Compound & Symmetry & Case & Method & Remark & EA [eV] \\
\hline
BiCuPdS₃(010) slab & P2₁2₁2₁, no. 19 & BiCuPdS₃-terminated, with BiCuPdS₃, pattern: 2 of 2 that end so beneath, from the bulk band edges & r2SCAN & - & 4.69 \\
RbLuS2 & R-3m & (10-14) surface, ending in S over RbLu, from the bulk band edges & HSE06 & - & 1.87 \\
Ba₂ZnB₆O₁₂(1̄13) slab & P1̄, no. 2 & O-terminated, with O and O beneath, from the bulk band edges & r2SCAN & - & 1.86 \\
marcasite-type OsAs₂(010) slab & - & As-terminated, with Os beneath, from the bulk band edges & r2SCAN & - & 4.73 \\
Y2MgSe4 & Fd-3m & (110) surface, ending in half a plane of YSe2 over YMgSe2, from the bulk band edges & r2SCAN+rVV10 & - & 4.44 \\
Hf₂N₂S(101̄0) slab & P3̄m1, no. 164 & terminated by a half-occupied layer of S, with HfN beneath, from the bulk band edges & HSE06 & - & 4.41 \\
sodium orthothioborate (Na₃BS₃) & C2/c, no. 15 & (001) surface plane, terminated by a half-occupied layer of Na, with BS₃ beneath, from the bulk band edges & HSE06 & - & 0.83 \\
CaCr₂(PO₄)₂(001) slab & P1̄, no. 2 & terminated by a half-occupied layer of Cr, with O and O beneath, from the bulk band edges & r2SCAN+U & - & 3.08 \\
LaNiB₃O₇(221) slab & Cmme, no. 67 & terminated by 2 O, with B beneath, from the bulk band edges & r2SCAN+U & - & 2.59 \\
Sb₃AsSe₆(101̄) slab & P2₁/m, no. 11 & Se-terminated, with Sb, Se and Sb beneath, from the bulk band edges & HSE06 & - & 4.84 \\
calcium arsenide (Ca₃As₂) & P3̄m1, no. 164 & (101̄1) surface plane, Ca-terminated, with As beneath, from the bulk band edges & HSE06 & - & 1.35 \\
cobalt phosphoselenide (CoPSe) & Pbca, no. 61 & (100) surface plane, PSe-terminated, with Co beneath, from the bulk band edges & r2SCAN & - & 4.60 \\
In₃GaSb₄(001) slab & I4̄2m, no. 121 & terminated by a half-occupied layer of In, with 2 Sb beneath, from the bulk band edges & r2SCAN+rVV10 & - & 4.27 \\
chromium vanadate-III(001) slab & - & terminated by a half-occupied layer of Cr, with O beneath, from the bulk band edges & HSE06 & - & 3.68 \\
orthorhombic iron disilicide(110) slab & - & Si-terminated, with Si and Si beneath, from the bulk band edges & r2SCAN & - & 4.07 \\
ZnFeIrO₆(0001) slab & P3̄1c, no. 163 & Zn-terminated, with 3 O beneath, from the bulk band edges & HSE06 & - & 4.72 \\
MnSeO3 & P21/c & (001) surface, ending in MnO over O, from the bulk band edges & HSE06 & - & 1.79 \\
AgPtAsS2 & Cmc21 & (100) surface, ending in AgPtAsS2 over AgPtAsS2, from the bulk band edges & HSE06 & - & 5.13 \\
alpha-lanthanum scandium borate(111̄) slab & - & terminated by 3 O, with ScO beneath, from the bulk band edges & r2SCAN & - & 1.96 \\
C12H12F4O8Zn & P-1 & (110) surface, ending in H over H3O3, from the bulk band edges & r2SCAN+rVV10 & - & 2.81 \\
hafnium trisulfide (HfS₃) & P2₁/m, no. 11 & (101̄) surface plane, terminated by a half-occupied layer of S, with Hf, a half-occupied layer of S and S beneath, from the bulk band edges & HSE06 & - & 4.29 \\
calcium pyrovanadate (Ca₂V₂O₇) & P1̄, no. 2 & (001) surface plane, O-terminated, with O and CaO beneath, from the bulk band edges & r2SCAN & - & 3.89 \\
SrCaYRuO₆(011) slab & Pc, no. 7 & terminated by a half-occupied layer of Y, with O beneath, from the bulk band edges & HSE06 & - & 1.03 \\
NaNdO₂(101) slab & I4₁/amd, no. 141 & Na-terminated, with O beneath, from the bulk band edges & r2SCAN & 4f levels left out & 0.73 \\